Calculations on one He atom in amorphous sp²-bonded BN (at one cell's bottleneck, in a ring of 7 B and 7 N atoms, centred 2.01 Å from the nearest atom of the undisturbed glass, closest contact He to N 2.16 Å) with r2SCAN+rVV10 (remark: not checked against measurements; the glass is a bond-switching model) yield a barrier to permeation (highest point of the easiest path through the glass, relative to the free gas) of 1.05 eV, a barrier to diffusion (highest point of the easiest path through the glass, relative to the lowest site) of 1.11 eV and a zero-point correction to the barrier to permeation of 0.07 eV.
With PBEsol, we obtain for the polar Pca2₁ phase of Hf0.5Zr0.5O2 with 6.25 cat.% Al and compensating vacancies on 1.56% of O sites (zero stress, single Hf15Zr15Al2O63 SQS, single domain, axis 1 ∥ long axis, axis 3 ∥ P (fluorite reference)) (remark: not checked against measurements) an elastic constant C11 of 315 GPa, an elastic constant C22 of 374 GPa, an elastic constant C33 of 380 GPa, an elastic constant C23 of 128 GPa, an elastic constant C13 of 97 GPa and an elastic constant C12 of 126 GPa.
Calculations on SiClF_ad → SiCl_ad + F_ad on IrSi (011) (Si-terminated, axes b < a < c) with harmonic transition-state theory on r2SCAN+rVV10//rev-vdW-DF2 (remark: the same calculation in rev-vdW-DF2 missed its lab check on barriers) yield a log10 of the forward rate constant in s⁻¹ (200 °C) of 7.6, a log10 of the forward rate constant in s⁻¹ (300 °C) of 8.5, a log10 of the forward rate constant in s⁻¹ (400 °C) of 9.1 and a log10 of the backward rate constant in s⁻¹ (300 °C, per site at unit coverages) of 9.0.
With ωB97M-V//ωB97X-D3(BJ), we obtain for PF3 elimination from gaseous AuCl(PF3)⁺ yielding AuCl⁺ (remark: not checked against measurements) a dissociation energy at 0 K of 2.26 eV.